Computed values

| Crystal | Space group | Case | Method | Remark | Electron affinity [eV] | experiment |
|---|---|---|---|---|---|---|
| rhombohedral Hg4CdSe2Te3(11-20) | R3m, rhombohedral | 4.5 Å film | DFT-LDA | - | 3.65 | - |
| monoclinic KCl2(010) | C2/m, monoclinic | 4.3 Å film | DFT (PBEsol) | - | 3.69 | - |
| monoclinic Mo3W2S10 | Cm, monoclinic | sheet, 1 layer | HISS+SOC | - | 4.20 | - |
| A-type yttrium oxide(10-11) | - | 5.5 Å film | r2SCAN+D3(BJ) | - | 1.33 | Y2O3 (Ia-3): electron affinity 1.84 eV |
| monoclinic MoZrSe4 | Cm, monoclinic | sheet, 2 layers | r2SCAN meta-GGA | doubtful | 5.71 | - |
| Sr2Si | Pnma | (110) surface, 4.3 Å film | DFT (PBEsol) | - | 2.25 | - |
| CoAuF6 | - | sheet | HSEsol | - | 6.98 | - |
| WSTe | Imm2 | sheet, 2 layers | HISS | - | 3.68 | - |
| orthorhombic CrAsTe(100) | Pca21, orthorhombic | 9.4 Å film | r2SCAN meta-GGA | - | 4.87 | - |
| Ga5P4Sb | Cm | (010) surface, 3.9 Å film | DFT (PBEsol) | - | 3.76 | - |
| monoclinic SnAgYTe3(001) | P21/m, monoclinic | 9.4 Å film | HISS+SOC | - | 4.01 | - |
| rhombohedral LaCsTe2(11-20) | R-3m, rhombohedral | 9.4 Å film | DFT (PBEsol) | - | 2.59 | - |
| MgPSe3 | - | S substituting for Se in a sheet, 1 in 24 | r2SCAN+D3(BJ) | - | 3.74 | - |
| MnMg2Cl6 | - | sheet | HISS | - | 2.50 | - |
| tetragonal CrLiKO4(100) | I-4, tetragonal | 5.5 Å film | r2SCAN+rVV10 | - | 2.54 | - |
| rhombohedral ZnCdMg2Te4(11-20) | R3m, rhombohedral | 11.2 Å film | mBEEF | - | 3.53 | - |